NbPt2 [I4/mmm], (110) surface, 7.2 Å film; r2SCAN+rVV10+SOC (remark: doubtful: it includes the strain energy of another functional's geometry); surface energy: 2.1 J/m²
CaAuGa [Imm2], (100) surface, 9.0 Å film; DFT (r2SCAN); near-Fermi-level density of states (DOS, window half-width ≈ 0.2 eV): 0.470 states/eV per atom
RbScO2, thin (110)-oriented layer, about 10 Å thick (on the ordered crystal's own axes), with Cs for the outermost Rb; DFT (PBEsol); VBM depth below vacuum: 4.1 eV
B2 TiRu [Pm-3m]; MS-PBEl; near-Fermi-level density of states (DOS, window half-width ≈ 0.4 eV): 0.243 states/eV per atom
Cu3AsS2Se2 [C2], Sn_{As} center, 1 in 4; DFT (PBEsol); near-Fermi-level density of states (DOS, window half-width ≈ 0.4 eV): 0.373 states/eV per atom
MgAl2Se4 [I-42m]; PET-OMat-S+D3(BJ) (machine-learned potential); G_H: 18.19 GPa; modulus of elasticity (Hill average): 47.60 GPa; c11: 60.95 GPa; c12: 48.68 GPa; c13: 26.67 GPa; c33: 54.24 GPa
Ti2Ag [I4/mmm], Li_{Ag} center, 1 in 9; DFT (PBEsol); near-Fermi-level density of states (DOS, window half-width ≈ 0.4 eV): 0.836 states/eV per atom
Ti3InAl2 [P4/mmm], (110) surface, 8.1 Å film; hybrid DFT (HSE06); near-Fermi-level density of states (DOS, window half-width ≈ 0.2 eV): 0.723 states/eV per atom
ceria (CeO2) [Fm-3m], (111) surface, 12.5 Å film; r2SCAN+SOC; surface energy: 0.9 J/m² [experimental value: CeO2 (Fm-3m): mean surface energy 1.16 J/m² (surface enthalpy, anhydrous surface, averaged over facets, calorimetry on nanoparticles)]
Cr2Rh2C, thin (10-11)-oriented layer, about 9 Å thick (on the ordered crystal's own axes); DFT (PBEsol); calculated E_gap: 0.0 eV
AuTlS2 [P4/mbm], (100) surface, 11.1 Å film; DFT (PBEsol); electron affinity (EA): 5.0 eV
KZnSb [P-6m2], Al_{Zn} center, 1 in 8; DFT (PBEsol) (remark: doubtful: the moment doesn't fit the electron count, so bands are partly filled on this k-mesh); total spin moment per cell: 0.555 Bohr magnetons; largest local spin magnetic moment μ_spin: 0.062 Bohr magnetons